First-principles data

| Formula | Symmetry | Method | CIE 1976 lightness | a* value | Yellowness (b*) | Colour coordinate C* (CIELAB) |
|---|---|---|---|---|---|---|
| CaIr₄Zn₈ intermetallic | I4/mmm | r²SCAN | 72 | 5 | 10 | 11 |
| Mg8Ir2Pt | Immm | r²SCAN | 82 | 1 | 5 | 5 |
| Ti5Pd5Cu2 | C2/m | r²SCAN | 77 | 1 | 1 | 1 |
| Ta2V3C4 | C2/m | r²SCAN | 76 | 2 | 1 | 2 |
| Sr3Zn9In2 | Immm | r²SCAN | 86 | -1 | 1 | 2 |
| lanthanum nickel boride La₂Ni₆B | R3̄m | r²SCAN | 78 | 2 | 1 | 2 |
| RbAu4In6 | P-6m2 | r²SCAN | 87 | 2 | 0.00 | 2 |
| ordered Rh₂ZnSn₀.₅Ge₀.₅ | P4/mmm | r²SCAN | 74 | 1 | -1 | 1 |